ordered SnSe$_{0.25}$Te$_{0.75}$ (110) in P2/c, monoclinic, 11.1 Å thin film
functional: hybrid DFT (HSE06)
calculated E$_{g}$ (direct): 0.742 eV

MgSO$_{4}$ (110) in I4$_{1}$/amd, tetragonal, 9.3 Å thin film
functional: DFT (PBEsol)
calculated band gap: 5.19 eV

TaV2Rh3Ni6 in C2/m
functional: DFT (PBEsol)
bulk modulus: 255 GPa

AgGa$_{3}$Al in P6$_{3}$mc, hexagonal, neutral missing Ga atom (v$_\text{Ga}$) (next to 3 Al and 9 Ga), 40-atom supercell, referenced to the pure elements
functional: DFT (r2SCAN)
remark: doubtful
ΔE$_{f}$: 0.12 eV

Cd2HgS2Se in Imm2
functional: mBEEF
calculated E$_{g}$ (direct): 0.797 eV

CoSeS in P3m1, trigonal
functional: r2SCAN+rVV10
a-axis length: 3.353 Å
c-axis length: 5.072 Å
crystallographic density D$_{x}$: 5.714 g/cc
average nearest-neighbor distance: 2.268 Å
average interlayer distance d: 5.072 Å

Rb2CuAuIBr5 in Fmm2
functional: PET-OMat-S (machine-learned potential)
E$_{form}$: -0.99 eV per atom

Zr$_{2}$Ni$_{2}$In (100) in Cmmm, orthorhombic, 7.8 Å thin film
functional: r2SCAN+rVV10
DOS within ~0.2 eV of E$_{F}$: 0.885 states/eV per atom

SrPdP (11$\bar{2}$0) in P$\bar{6}$m2, hexagonal, 6.1 Å thin film
functional: BLYP
remark: doubtful: it includes the strain energy of another functional's geometry
surface energy γ: 0.84 J m-2

RuCoCu2Al4 in P4mm
functional: DFT (PBEsol)
DOS within ~0.4 eV of E$_{F}$: 0.329 states/eV per atom
spin polarization near the Fermi level: 1.19 %
highest spin moment of any atom: 0.310 Bohr magnetons

Sc9Al3N2 in P-3m1
functional: hybrid DFT (HSE06)
DOS within ~0.4 eV of E$_{F}$: 0.663 states/eV per atom

ordered Sn$_{0.5}$Ge$_{0.5}$ in R3m, rhombohedral, neutral missing Sn atom (v$_\text{Sn}$) (site 4 of 7), 42-atom supercell
functional: DFT (r2SCAN)
DOS within ~0.4 eV of E$_{F}$: 0.197 states/eV per atom

Pt$_{3}$Ni$_{2}$Au (110) in P4/mmm, tetragonal, 3.9 Å thin film
functional: DFT (PBEsol)
average nearest-neighbor distance: 2.541 Å
slab thickness d between the centres of the outermost atoms: 2.202 Å
shortest interatomic contact: 2.486 Å

CsPbSe$_{3}$ in P$\bar{1}$, triclinic
functional: DFT (LDA)
calculated band gap: 0.64 eV

CuI, 2D sheet
functional: HISS
IP: 5.94 eV

ordered BaAs$_{2.5}$P$_{0.5}$ in Cm, monoclinic
functional: DFT (PBEsol)
E$_{form}$: -0.63 eV per atom

CaTaAs2 in R-3m, Ba substituting for Ca, 1 in 7
functional: SOGGA11
remark: doubtful: it includes the strain energy of another functional's geometry
ΔE$_{sub}$: 0.47 eV

Pt$_{4}$Pd$_{3}$Sb in I4/mmm, tetragonal
functional: hybrid DFT (HSE06)
remark: doubtful: it includes the strain energy of another functional's geometry
E$_{form}$: -0.26 eV per atom

MgCuAs in P3m1, (11-20) surface, 4.1 Å film
functional: DFT (LDA)
electron affinity: 4.24 eV

Sr$_{3}$Pd$_{2}$Sn$_{3}$ (010) in C2/m, monoclinic, 9.3 Å thin film
functional: PET-MAD-S 1.6 (machine-learned potential)
surface energy γ: 0.99 J m-2

Na$_{2}$NiPbO$_{4}$ in P2/m, monoclinic, F-on-O substitution (F$_\text{O}$) (next to 3 Na, 2 Ni and 1 Pb), 25% F doping
functional: DFT (r2SCAN)
cell spin magnetic moment: 1 Bohr magnetons
highest spin moment of any atom: 0.354 Bohr magnetons

Ga$_{2}$Al in P4/mmm, tetragonal, neutral Ga on the Al site (Ga$_\text{Al}$), gallium-rich, 54 atoms/cell
functional: DFT (r2SCAN)
ΔE$_{f}$: 0.49 eV

AgIn$_{5}$ in P4/mmm, tetragonal, Cd-on-In substitution (Cd$_\text{In}$) (site 3 of 3), 1 out of 20
functional: vdW-DF2
remark: doubtful: it includes the strain energy of another functional's geometry
ΔE$_{sub}$: 0.01 eV

SrAu$_{6}$Ga$_{4}$ in P$\bar{6}$m2, hexagonal, In-on-Ga substitution (In$_\text{Ga}$) (9-fold site), 1 out of 12
functional: HSE12
DOS within ~0.4 eV of E$_{F}$: 0.279 states/eV per atom

CsHgTlCl6 in P312
functional: MACE-MPA-0 (machine-learned potential)
stiffness matrix element C44: 3.44 GPa
isotropic Poisson ratio (VRH): 0.345
longitudinal wave velocity of the polycrystalline aggregate: 1.800 km/s
transverse elastic wave velocity in the polycrystal: 0.876 km/s
θ$_{D}$^el: 87.43 K

Mg$_{5}$AgIn$_{4}$ (110) in P4/mmm, tetragonal, 6.9 Å thin film
functional: r2SCAN+SOC
calculated band gap: 0.00 eV

Mn$_{2}$Ga$_{5}$ (100) in P4/mbm, tetragonal, 13.0 Å thin film
functional: r2SCAN+rVV10
magnetic moment per atom: 0.83 μ_B/atom

Ca$_{5}$MnSe$_{6}$ in C2/m, monoclinic, neutral Se interstitial (Se$_\text{i}$), 36-atom supercell
functional: DSH
calculated largest gap near E$_{F}$: 3.216 eV
calculated HOMO-LUMO energy gap ΔE$_{HL}$: 3.216 eV
cell spin magnetic moment: 15 Bohr magnetons
highest spin moment of any atom: 4.786 Bohr magnetons

Sr$_{2}$Zn$_{3}$Ga$_{4}$Ge in P$\bar{4}$m2, tetragonal, neutral Ge on the Zn site (Ge$_\text{Zn}$) (5-fold site), 30-atom supercell
functional: DFT (r2SCAN)
average nearest-neighbor outward relaxation at the defect site: 0.060 Å
largest atomic shift in the host crystal: 0.075 Å

Ni$_{5}$AlSe$_{2}$, neutral Ni on the Al site (Ni$_\text{Al}$) in a sheet, 32-atom supercell
functional: DFT (r2SCAN)
DOS within ~0.4 eV of E$_{F}$: 0.638 states/eV per atom
spin polarization near the Fermi level: -21.17 %
highest spin moment of any atom: 1.123 Bohr magnetons

SnGe$_{11}$ in R3, rhombohedral, As-on-Ge substitution (As$_\text{Ge}$) (site 2 of 7), 1 out of 44
functional: hybrid DFT (HSE06)
DOS within ~0.4 eV of E$_{F}$: 0.134 states/eV per atom

SnGeS2Se2 in P3m1, Sb substituting for Se (next to 3 Ge), 1 in 8
functional: r2SCAN+D3(BJ)
a-axis length: 3.620 Å
c-axis length: 12.34 Å
average bond length at the dopant site (3 nearest neighbors): 2.781 Å
ΔV$_{atom}$/V$_{atom}$: 1.700 %